Computed values

manganese gallium oxide (MnGa$_2$O$_4$) (space group No. 74) by Boltzmann equation in r2SCAN+U → proportion of κ$_{lat}$ due to intermode phonon tunnelling at 300 K (Boltzmann transport, r²SCAN+U) 2.82 %, mean relative phonon linewidth at 300 K (BTE, r2SCAN+U) 1.91 %